Computed values

| Crystal | System | Functional | Remark | Result |
|---|---|---|---|---|
| cubic GaP | Cl interstitial defect | r²SCAN | - | minimum Cl–P interatomic distance in charge state +1 2.20 Å; minimum Cl–Ga interatomic distance in charge state -1 2.39 Å |
| gas-phase dissociative ionization e⁻ + SiH2(thf) → SiH2 + THF⁺ + 2 e⁻ | thf: tetrahydrofuran | ωB97M-V//ωB97X-D3(BJ) | not checked against measurements | 0 K thermochemical threshold energy 10.16 eV |